RbGaCr₂O₈ in #12, at a temperature of 300 K by r²SCAN => Γ_4ph as a percentage of Γ_total for heat-carrying phonons 11, percentage of lattice thermal conductivity from wave-like tunnelling 18
NaBaP₃O₉ in #19, at a temperature of 600 K by r²SCAN => Γ_4ph as a percentage of Γ_total for heat-carrying phonons 18, percentage of lattice thermal conductivity from wave-like tunnelling 48
CaNi₃(CO₃)₄ in #155, at a temperature of 300 K by r2SCAN+U => Γ_4ph as a percentage of Γ_total for heat-carrying phonons 27, percentage of lattice thermal conductivity from wave-like tunnelling 17
Rb₂SrP₂O₆ in #12, at a temperature of 300 K by r²SCAN => Γ_4ph as a percentage of Γ_total for heat-carrying phonons 14, percentage of lattice thermal conductivity from wave-like tunnelling 12
Rb₂BiMoO₄(PO₄) in #73, at a temperature of 300 K by r²SCAN => Γ_4ph as a percentage of Γ_total for heat-carrying phonons 16, percentage of lattice thermal conductivity from wave-like tunnelling 42
serrabrancaite (MnPO₄·H₂O), at a temperature of 300 K by r2SCAN+U => Γ_4ph as a percentage of Γ_total for heat-carrying phonons 6, percentage of lattice thermal conductivity from wave-like tunnelling 5
GaP₃O₉ in #14, at a temperature of 600 K by r²SCAN => Γ_4ph as a percentage of Γ_total for heat-carrying phonons 17, percentage of lattice thermal conductivity from wave-like tunnelling 37
Cs2Al2O(AsO4)2 in P-1, at 300 K by r²SCAN => Γ_4ph as a percentage of Γ_total for heat-carrying phonons 11, percentage of lattice thermal conductivity from wave-like tunnelling 17
Cs₂UO₂Br₄ in #14, at a temperature of 300 K by r2SCAN+rVV10 => Γ_4ph as a percentage of Γ_total for heat-carrying phonons 12, percentage of lattice thermal conductivity from wave-like tunnelling 31
haydeeite (Cu₃Mg(OH)₆Cl₂), at a temperature of 300 K by r2SCAN+rVV10 => Γ_4ph as a percentage of Γ_total for heat-carrying phonons 11, percentage of lattice thermal conductivity from wave-like tunnelling 5
Cs₃VO(CO₃)(O₂)₂ in #8, at a temperature of 300 K by r²SCAN => Γ_4ph as a percentage of Γ_total for heat-carrying phonons 15, percentage of lattice thermal conductivity from wave-like tunnelling 22
Mg₃P₂ in #206, at a temperature of 300 K by r²SCAN => Γ_4ph as a percentage of Γ_total for heat-carrying phonons 3, percentage of lattice thermal conductivity from wave-like tunnelling 8
Na2Pt(OH)6 in P-3, at 300 K by r2SCAN+rVV10 => Γ_4ph as a percentage of Γ_total for heat-carrying phonons 11, percentage of lattice thermal conductivity from wave-like tunnelling 8
Na₂SeO₄ in #70, at a temperature of 300 K by r²SCAN => Γ_4ph as a percentage of Γ_total for heat-carrying phonons 16
Mg4P6ON12 in I-43m, at 600 K by r²SCAN => Γ_4ph as a percentage of Γ_total for heat-carrying phonons 5, percentage of lattice thermal conductivity from wave-like tunnelling 4
AgPd(SO4)2 in C2/m, at 300 K by r²SCAN => Γ_4ph as a percentage of Γ_total for heat-carrying phonons 10, percentage of lattice thermal conductivity from wave-like tunnelling 16